{"formula": "Ni(H2PO4)2·2H2O", "sg": "P2_1/c", "xc": "r²SCAN+U+rVV10", "E_vac − E_CBM (monolayer) [eV]": 1.73, "monolayer thickness excluding van der Waals radii [Å]": 4.81, "interlayer spacing in the crystal [Å]": 4.30, "closest atomic contact between neighboring layers [Å]": 1.65}
{"formula": "Mg2Al2Te2S3", "sg": "P-3m1", "xc": "r²SCAN+rVV10", "E_vac − E_CBM (monolayer) [eV]": 2.68, "monolayer thickness excluding van der Waals radii [Å]": 12.43, "layer strain upon isolation from the bulk [%]": 0.0, "interlayer spacing in the crystal [Å]": 16.07, "closest atomic contact between neighboring layers [Å]": 4.29}